DFT results

amorphous InGaZnO4 cooled from the melt at 3 K/ps, Zn atom (bonded to 3 O; to 4 O without the defect; 3.22 Å from the defect) at interstitial H (charge -1; as a hydroxyl; nearest metals Ga at 2.4 Å, Ga at 2.5 Å, Zn at 2.5 Å, Ga at 2.8 Å and In at 2.8 Å) / LAK on r²SCAN geometries (remark: such values missed their lab check; a learned potential made the glass; the structure isn't a minimum in HSE06; metals trap two of the electrons, and in HSE06 such forms are almost never as stable as charge +1; includes a lasting rearrangement of the glass) / quadrupole coupling C_Q of ⁶⁷Zn 18.3 MHz
amorphous In-Zn mixed oxide with a molar In-to-Zn ratio of 1:5, Zn atom (bonded to 4 O; 3.57 Å from the defect) at interstitial H (charge -1; as H on metal; nearest metals Zn at 1.7 Å, Zn at 1.9 Å, Zn at 2.3 Å, Zn at 2.6 Å and Zn at 3.1 Å) / LAK on r²SCAN geometries (remark: such values missed their lab check; a learned potential made the glass; usually not the lowest form at this charge) / quadrupole coupling C_Q of ⁶⁷Zn 24.5 MHz
amorphous In-Ga-Zn-O (In:Ga:Zn = 1:3:6), Zn atom (bonded to 4 O at 1.94 to 2.09 Å), defect-free, quenched sample 4 / HSE06 on r²SCAN geometries (remark: such values missed their lab check; a learned potential made the glass) / quadrupole coupling C_Q of ⁶⁷Zn 16.7 MHz
amorphous In-Ga-Zn-O (In:Ga:Zn = 1:1:4), Zn atom (bonded to 4 O at 1.90 to 2.08 Å), defect-free, quenched sample 3 / r²SCAN with semicore states (remark: such values missed their lab check; a learned potential made the glass) / quadrupole coupling C_Q of ⁶⁷Zn 21.6 MHz